TaTiZnSi [Fmmm] by AM05 (remark: doubtful: the cell and its end members may not have kept one structure) -> energy of mixing ΔE_mix (reference states: Ti2ZnSi and Ta2ZnSi, both in space group Pmmm) -20.03 meV/atom